crystal  symmetry  system  theory  computed electronic band gap [eV]
Pd5Cu4  I4/mmm  -1% (100) biaxial strain  LDA  0.00